Simulation summary

Pd2NiSi4 [C2/m]; r²SCAN; average distance from Pd to its 8 nearest neighbors: 2.561 Å; average distance from Ni to its 8 nearest neighbors: 2.377 Å
Cu2PdNi5Mg8 [P2/m]; r²SCAN; average distance from Pd to its 8 nearest neighbors: 2.666 Å; average distance from Ni to its 8 nearest neighbors: 2.646 Å